First-principles data

formula  symmetry  case  expt.  theory  remark  result
Ag<sub>2</sub>Te<sub>2</sub>Se  P-1  neutral H<sub>i</sub>, 30-atom cell  -  HSE06  -  computed energy gap between occupied and unoccupied states 0.000 eV
Hf2NiGeSi  -  (010) film, about 8 Å thick (on the ordered crystal's own axes)  -  PBEsol  -  density of states within about 0.2 eV of the Fermi energy 0.771 states/eV per atom
YB<sub>6</sub>  Pm-3m  (110) facet, 5.8 Å film  -  r²SCAN+SOC  -  density of states within about 0.2 eV of the Fermi energy 0.355 states/eV per atom
BeH2  I-42d  neutral Be vacancy, 48-atom cell  -  PBEsol  -  computed largest energy gap near the Fermi level 3.812 eV; computed energy gap between occupied and unoccupied states 3.812 eV
Ba<sub>3</sub>WO<sub>5</sub>Cl<sub>2</sub>  P2<sub>1</sub>/m  neutral Cu<sub>i</sub>, 44-atom cell  -  r²SCAN+D3(BJ)-ATM  -  total spin magnetic moment of the cell 1 μB; largest local magnetic moment (spin contribution) 0.383 μB
Ca2Mg2Cu  R-3m  (11-20) surface, 5.2 Å film  -  HSE06  -  density of states within about 0.2 eV of the Fermi energy 0.574 states/eV per atom
SrRh<sub>2</sub>Sn<sub>2</sub>  P4/nmm  (100) facet, 9.0 Å film  -  r2SCAN  -  density of states within about 0.2 eV of the Fermi energy 0.580 states/eV per atom
ZnCrPO<sub>5</sub>  P-1  -  -  DD-r²SCANH  -  computed largest energy gap near the Fermi level 5.182 eV; computed energy gap between occupied and unoccupied states 5.182 eV; largest local magnetic moment (spin contribution) 2.848 μB
WPt<sub>3</sub>  P6<sub>3</sub>/mmc  -  -  r²SCAN+D3(BJ)+SOC  -  density of states within about 0.2 eV of the Fermi energy 0.553 states/eV per atom
TlCr<sub>5</sub>S<sub>8</sub>  C2/m  neutral Va<sub>Cr</sub> (site 2 of 3), 28-atom cell, from the pure elements  -  r2SCAN  not the ground state  formation enthalpy 4.17 eV
ordered NbW<sub>0.2</sub>Mo<sub>0.8</sub>  P4/mmm  (101) facet, 9.4 Å film  -  PBEsol  -  E<sub>surf</sub> 3.39 J/m^2
Si<sub>2</sub>Te<sub>3</sub>  P-31m  two-dimensional structure, 3 layers  -  LDA  -  density of states within about 0.2 eV of the Fermi energy 0.351 states/eV per atom
Ti<sub>3</sub>AlN  Cmcm  -  -  r2SCAN  -  volume per atom 13.8 Å3/atom
K<sub>2</sub>ZrF<sub>6</sub>  C2/c  (110) facet, 11.3 Å film  -  HSE06  -  E<sub>surf</sub> 0.30 J/m^2
Pt<sub>2</sub>GaSi  P2<sub>1</sub>/m  (001) facet, 6.2 Å film  -  WC  -  electron work function 3.85 eV
ordered ZrS<sub>1.75</sub>Se<sub>0.25</sub>  Cm  two-dimensional structure, 1 layer  -  r2SCAN  doubtful: it includes the strain energy of another functional's geometry  formation energy from the elements -1.78 eV/atom
NiSi<sub>2</sub>P<sub>3</sub>  Imm2  (100) facet, 5.2 Å film  -  WC  -  density of states within about 0.2 eV of the Fermi energy 0.605 states/eV per atom
VP<sub>2</sub>O<sub>7</sub>  P1  neutral Va<sub>O</sub> (site 2 of 4), 40-atom cell, from the pure elements  -  r2SCAN  -  formation enthalpy 4.18 eV
Pb2STe  C2/m  (001) surface, 7.2 Å film  -  LDA  doubtful: the gap is so narrow that the bands may be crossed or inverted  computed minimum vertical band gap 0.167 eV
MgSc3Au2  Pmc21  Sn substituting for Mg, 1 in 4  -  LDA  -  density of states within about 0.4 eV of the Fermi energy 0.734 states/eV per atom
K<sub>2</sub>Pd<sub>3</sub>Se<sub>4</sub>  Fmmm  (110) facet, 10.9 Å film  -  PBEsol  -  E<sub>surf</sub> 0.79 J/m^2
Sr5Ag2In  Fmmm  neutral In vacancy, 32-atom cell, from the pure elements  -  r2SCAN  -  formation enthalpy 1.84 eV
BaAu<sub>3</sub>Si  R3m  -  -  PBEsol  without LO-TO splitting  ω<sub>max</sub>(Γ) 311 cm⁻¹
YIr4Ga6  I-42m  (001) surface, 13.8 Å film  -  HISS  -  density of states within about 0.2 eV of the Fermi energy 0.438 states/eV per atom
HfPdSn  P6<sub>3</sub>mc  Zr<sub>Hf</sub>, 1 in 12  -  PBEsol  -  density of states within about 0.4 eV of the Fermi energy 0.265 states/eV per atom
InGa6AlN8  P3m1  neutral N interstitial, 48-atom cell, from the pure elements  -  LDA  doubtful: it includes the strain energy of another functional's geometry  formation enthalpy 3.46 eV
InAlBP3  P3m1  As substituting for P (next to 1 B), 1 in 27  -  HISS  -  computed largest energy gap near the Fermi level 1.226 eV; computed energy gap between occupied and unoccupied states 1.226 eV
V3Cr  Immm  (010) surface, 6.2 Å film  -  vdW-DF-cx  -  electron work function 4.52 eV
RbCl  R3m  S<sub>Cl</sub> (site 2 of 2), 1 in 14  undoped RbCl (NaCl type, Fm-3m): band gap = 8.2 eV  ωB97X  doubtful  computed largest energy gap near the Fermi level 7.137 eV
TiMo  Pmmn  (010) facet, 4.7 Å film  -  WC  doubtful: it includes the strain energy of another functional's geometry  E<sub>surf</sub> 2.81 J/m^2
LiCl  -  (110)-oriented slab, about 12 Å thick, with Ag for the outermost Li  -  PBEsol  -  mean nearest-neighbor separation 2.296 Å; out-of-plane distance between the outermost atoms 10.64 Å; nearest-neighbor distance between a substituted site and the rest of the film 2.353 Å
Pt<sub>7</sub>Cu  Fm-3m  Zn<sub>Cu</sub>, 1 in 4  -  HSE06  -  density of states within about 0.4 eV of the Fermi energy 0.840 states/eV per atom